At the r2SCAN molecular dynamics level, a primary Sb recoil in Sb₂Te₃ (tetradymite structure, PKA bonded to 6 Te, 140-atom supercell at 0 K, r2SCAN+rVV10 lattice, recoil along [-1 0.39 0.61 0.14], 19° from the nearest bond direction, impact parameter 1.0 Å with the Te atom 2.8 Å ahead) shows a peak kinetic energy of the most energetic secondary recoil for a primary recoil of 6.91 eV of 4.4 eV, a peak kinetic energy of the most energetic secondary recoil for a primary recoil of 8.29 eV of 5.3 eV, a peak kinetic energy of the most energetic secondary recoil for a primary recoil of 9.95 eV of 6.4 eV, a peak kinetic energy of the most energetic secondary recoil for a primary recoil of 11.9 eV of 7.7 eV, a peak kinetic energy of the most energetic secondary recoil for a primary recoil of 14.3 eV of 9.2 eV and a peak kinetic energy of the most energetic secondary recoil for a primary recoil of 17.2 eV of 11.1 eV.

According to r2SCAN molecular dynamics, a recoiling B atom in BN (hexagonal BN structure, bonded to 3 N, 192-atom cell at 0 K, at r2SCAN+rVV10's lattice, kicked along [0.82 0.18 -1 0.92], 69° from pointing at a bonded neighbour, on a line that passes 0.7 Å from the B atom 4.3 Å ahead) has a peak kinetic energy of the most energetic secondary recoil for a primary recoil of 11.9 eV of 1.4 eV, a peak kinetic energy of the most energetic secondary recoil for a primary recoil of 14.3 eV of 1.7 eV, a peak kinetic energy of the most energetic secondary recoil for a primary recoil of 17.2 eV of 1.8 eV, a peak kinetic energy of the most energetic secondary recoil for a primary recoil of 18.8 eV of 2.3 eV, a peak kinetic energy of the most energetic secondary recoil for a primary recoil of 20.6 eV of 1.6 eV and a peak kinetic energy of the most energetic secondary recoil for a primary recoil of 22.6 eV of 3.5 eV.

At the r2SCAN molecular dynamics level, a primary W recoil in WSe₂ (2H polytype, coordination 6 to Se, 150-atom box at 0 K, r2SCAN+rVV10-relaxed lattice, recoil direction about 3° from [101̄0], 65° away from a neighbour bond, impact parameter 1.5 Å relative to the W atom 2.9 Å ahead) shows a peak kinetic energy of the most energetic secondary recoil for a primary recoil of 6.91 eV of 0.3 eV, a peak kinetic energy of the most energetic secondary recoil for a primary recoil of 11.9 eV of 2.5 eV, a peak kinetic energy of the most energetic secondary recoil for a primary recoil of 14.3 eV of 2.8 eV, a peak kinetic energy of the most energetic secondary recoil for a primary recoil of 17.2 eV of 3.4 eV, a peak kinetic energy of the most energetic secondary recoil for a primary recoil of 20.6 eV of 4.3 eV and a peak kinetic energy of the most energetic secondary recoil for a primary recoil of 24.8 eV of 5.5 eV.

According to r2SCAN molecular dynamics, a primary As recoil in InGaAs₂ (zinc blende, CuAu-type order, NN shell 2 Ga + 2 In, N = 144 atoms, 0 K, recoil direction d = [-1, 0.89, 0.53] at 12° to the nearest bond, impact parameter 0.5 Å w.r.t. the Ga atom 2.4 Å ahead) has a peak kinetic energy of the most energetic secondary recoil for a primary recoil of 6.91 eV of 4.1 eV, a peak kinetic energy of the most energetic secondary recoil for a primary recoil of 8.29 eV of 5.0 eV, a peak kinetic energy of the most energetic secondary recoil for a primary recoil of 9.95 eV of 6.2 eV, a peak kinetic energy of the most energetic secondary recoil for a primary recoil of 10.9 eV of 6.9 eV and a peak kinetic energy of the most energetic secondary recoil for a primary recoil of 11.9 eV of 7.6 eV.

According to r2SCAN molecular dynamics, a primary Si recoil in Si₂N₂O (sinoite structure, c < b < a, PKA bonded to 3 N and 1 O, 200-atom cell, 0 K, recoil along [-0.32 1 -0.84], 36° from the nearest bond direction, impact parameter 1.0 Å to the O atom 3.6 Å ahead) has a peak kinetic energy of the most energetic secondary recoil for a primary recoil of 11.9 eV of 2.4 eV, a peak kinetic energy of the most energetic secondary recoil for a primary recoil of 17.2 eV of 3.4 eV, a peak kinetic energy of the most energetic secondary recoil for a primary recoil of 20.6 eV of 4.0 eV, a peak kinetic energy of the most energetic secondary recoil for a primary recoil of 24.8 eV of 4.7 eV, a peak kinetic energy of the most energetic secondary recoil for a primary recoil of 27.1 eV of 5.0 eV and a peak kinetic energy of the most energetic secondary recoil for a primary recoil of 29.7 eV of 5.4 eV.

At the r2SCAN molecular dynamics level, a recoiling O atom in InGaZnO4 (layered, Ga/Zn-ordered structure, axes b < a < c, bonded to 2 Ga and 2 Zn, 182-atom cell at 0 K, kicked about 3° off [-100], 58° from pointing at a bonded neighbour, on a line that passes 0.5 Å from the Ga atom 3.9 Å ahead) (remark: may be off, as a trajectory didn't conserve energy well) shows a peak kinetic energy of the most energetic secondary recoil for a primary recoil of 22.6 eV of 4.2 eV and a peak kinetic energy of the most energetic secondary recoil for a primary recoil of 24.8 eV of 5.1 eV.